DFT results

Compound; Symmetry; System; Functional; Remark; Result; experiment
Cu2SeSO8; Amm2; biaxially strained by -2% in the (001) plane; PBEsol; -; volume per atom 11.2 Å³/atom; -
thortveitite-type In2Ge2O7; C2/m; +3.6% biaxial strain in the (010) plane, other dimensions held; PBE; -; "average distance from each atom to its closest neighbor 1.867 Å; minimum first-shell distance around Ge 1.766 Å; longest Ge–X distance (X = first-shell neighbor) 1.813 Å"; -
WMoN2; P-3m1; biaxially strained by -1% in the (0001) plane; PET-OMat-S (machine-learned potential); -; "total energy per atom referenced to zero strain 4.405 meV per atom; mean biaxial stress (tension positive) -7.121 GPa"; -
WMoS2Te2; -; atomically thin sheet, isotropic in-plane strain of +2%; PBEsol; doubtful; electron affinity 4.99 eV; -
MgHg3S2Te2; P3m1; -; PBE; doubtful; "G_H 12.09 GPa; VRH Young's modulus 32.99 GPa; single-crystal elastic constant C11 55.31 GPa; single-crystal elastic constant C12 36.07 GPa; single-crystal elastic constant C13 27.64 GPa; single-crystal elastic constant C33 71.74 GPa"; -
Si-I; -; -; PW91; -; theoretical minimum vertical band gap 2.586 eV; smallest direct gap 3.48 eV
Lu2Ge2O5; P-3m1; -; HSE06; -; theoretical band gap E_g 1.41 eV; -
Mg2Cd4HgSe7; R3m; -; PBEsol; -; "mass density 5.350 g/cm³; average distance from each atom to its closest neighbor 2.611 Å; cell length a 4.288 Å; cell parameter along the c axis 73.20 Å; mean Hg-site bond distance (CN = 4) 2.647 Å"; -
GaAl2PAs2; P3m1; -; PBEsol; -; "cell length a 3.961 Å; cell parameter along the c axis 9.706 Å; mass density 3.833 g/cm³; average distance from each atom to its closest neighbor 2.407 Å; minimum first-shell distance around P 2.363 Å; longest P–X distance (X = first-shell neighbor) 2.402 Å"; -
ZrTiSe3Te; P21/m; -; rev-vdW-DF2; -; "mass density 5.712 g/cm³; average distance from each atom to its closest neighbor 2.660 Å; cell length a 6.392 Å; b-axis length 3.681 Å; cell parameter along the c axis 12.45 Å; cell angle beta (conventional cell) 90.08 °"; -
Y2Sc5GaN8; P4/mmm; -; HSE06; -; theoretical band gap E_g 1.13 eV; -
CoSi2; P6/mmm; under 4 GPa; SevenNet-l3i5 (machine-learned potential); -; H − H(P-3m1) 327.1 meV per atom; -
BeBrCl; Ima2; [001] axis strained by +2%, remaining dimensions unchanged; HSE06@PBE; -; theoretical band gap E_g 7.00 eV; -
TaRuN2; P-6; -; PBE; -; formation energy from the elements -0.32 eV/atom; -
W2PtNi; Pmmm; -; r2SCAN; -; volume per atom 14.3 Å³/atom; -
SnSi5; P21/m; +2% biaxial strain parallel to (001), zero out-of-plane strain; PBEsol; doubtful: the gap is so narrow that the bands may be inverted; direction-averaged hole mass m_h (harmonic mean) 0.231 m_0; -
AgAsBr4; C2/m; -; r²SCAN+D3(BJ); doubtful: it includes the strain energy of another functional's geometry; formation energy from the elements -0.59 eV/atom; -
ScGa3Al2N6; P3m1; -; PET-MAD-S 1.6 (machine-learned potential); -; single-crystal elastic constant C44 56.92 GPa; -
Sc2GeSiO7; Cm; +1.5% [010]/[001] shear strain; PBE; -; effective mass of electrons 2.38 m_0; -
NbHfSiGe; Pmmm; -; PBE; -; formation energy from the elements -0.35 eV/atom; -
α-Bi2O3; P21/c; -; AM05; -; direction-averaged hole mass m_h (harmonic mean) 1.196 m_0; -
NiAs-type MnSe; -; uniaxially strained by -1% along [1-100]; PBE; -; net spin moment 0.00 Bohr magnetons per atom; -
K4CuP2; R-3m; with the lattice vectors of K4CdP2; PBEsol+D3; -; net spin moment 0.14 Bohr magnetons per atom; -
ZnO; F-43m; -; GW (G0W0 from PBE); -; theoretical band gap E_g 1.58 eV; band gap 3.27 eV (zinc blende)